Computed values

Cl impurity diffusion in bulk bcc-Mo
functional: RPBE
remark: the same calculation in r2SCAN missed its lab check
substitutional chlorine energy relative to the most stable chlorine state there: 0.00 eV
energy penalty for Cl as an interstitial or interstitialcy relative to its most stable state there: 2.92 eV

Cl diffusion along the coincidence interface of Mo(110) with Ti-terminated TiN(111), matched at 14:13 surface cells, rotated by 0.8°, TiN strained by 0.2% and -2.7%
functional: RPBE
remark: the same calculation in r2SCAN missed its lab check; an idealized interface
substitutional chlorine energy relative to the most stable chlorine state there: 0.00 eV
energy penalty for Cl as an interstitial or interstitialcy relative to its most stable state there: 0.52 eV